Computed values

## hexagonal AlW$_{4}$MgC$_{2}$ (P-6m2, no. 187)
LDA results
formation energy per atom: 0.03 eV per atom

## orthorhombic AuPdCa$_{2}$ (Amm2, no. 38)
LDA results
remark: doubtful: it includes the strain energy of another functional's geometry
formation energy per atom: -0.74 eV per atom

## trigonal Sn$_{2}$Ge$_{3}$C (P3m1, no. 156), biaxially strained by -1.2% in the (10-10) plane
LAK results
density of states within about 0.2 eV of the Fermi energy: 0.082 states/eV per atom

## trigonal FeNb$_{2}$ (P-3m1, no. 164), pressure: 2.5 GPa
SevenNet-l3i5 (machine-learned potential) results
remark: doubtful: it relaxed to a cell whose proportions differ from the given one's by over 8%
wavenumber of the lowest-lying optical phonon at the Brillouin zone centre (negative if imaginary): 81.16 cm⁻¹

## monoclinic Mg$_{2}$Be$_{2}$Se$_{3}$S (Cm, no. 8)
AK13 results
mean clamped-ion dielectric constant: 4.281
long-wavelength refractive index n$_{∞}$ averaged over polarisation directions: 2.069

## hexagonal SrHOI (P6$_{3}$mc, no. 186)
PBEsol results
mean atomic volume: 21.9 Å³/atom

## Fr2Na6Te3Se (Fmm2)
r2SCAN results
theoretical density: 3.775 g/cc
mean nearest-neighbour (NN) spacing: 3.116 Å
unit cell dimension a: 10.97 Å
b lattice parameter: 11.24 Å
unit-cell edge length c: 14.93 Å
average of the 10 shortest interatomic distances from the Na site: 3.589 Å

## orthorhombic ZnNa$_{2}$O$_{2}$ (Ibam, no. 72)
SevenNet-0 (machine-learned potential) results
remark: without LO-TO splitting
ω$_{max}$(Γ): 480 cm⁻¹

## HfTaW2Si2 (Fmm2)
OFR2 results
density of states within about 0.2 eV of the Fermi energy: 0.715 states/eV per atom

## monoclinic CdCa$_{3}$F$_{4}$Cl$_{4}$ (Pm, no. 6)
HSE06+D3(BJ) results
hole effective mass m$_{h}$* harmonically averaged over directions: 2.171 m_0
Hill-averaged shear modulus G$_{H}$: 14.35 GPa
Hill Young's modulus E$_{H}$: 36.78 GPa
Γ-point frequency of the computational cell's topmost phonon branch: 371.7 cm⁻¹
alloy formation enthalpy from the R-3m parent compounds CdFCl and CaFCl: -5.325 meV atom⁻¹
ν$_{H}$: 0.281

## rhombohedral LiSr$_{2}$NaCl$_{6}$ (R3, no. 146)
PET-OMAD-S (machine-learned potential) results
c$_{44}$: 11.42 GPa
ν$_{H}$: 0.310
longitudinal wave velocity of the polycrystalline aggregate: 3.530 km s⁻¹
transverse sound velocity v$_{t}$ of the polycrystalline aggregate: 1.853 km s⁻¹
Debye characteristic temperature from elastic data: 208.2 K

## MgZnSi2Sb2P2 (C2)
PBEsol results
bulk modulus B: 62 GPa

## orthorhombic AlCd$_{2}$ (Cmmm, no. 65), cell parameters taken from Zn$_{2}$Al
r2SCAN results
mean nearest-neighbour (NN) spacing: 2.737 Å
average of the 12 shortest interatomic distances from the Cd site: 2.774 Å

## Mn2CoAl (F-43m), -1% uniaxial strain along [001]
HLE17 results
magnetic moment per atom: 2.07 Bohr magnetons per atom
measured: unstrained Mn2CoAl (inverse Heusler, F-43m): saturation moment per atom 0.5 μB

## tetragonal CuIr (P4/nmm, no. 129), cell parameters taken from AgCu
PBEsol results
phonon-limited basal-plane resistivity at room temperature: 22.79 micro-ohm cm
phonon resistivity ρ$_{ph}$ parallel to c at room temperature: 22.66 micro-ohm cm
total EPC strength λ: 0.404
electron MFP at room temperature: 6.139 nm

## cubic TlAuYLi (F-43m, no. 216)
WC results
remark: doubtful: the gap is so narrow that the bands may be crossed or inverted
theoretical bandgap: 0.03 eV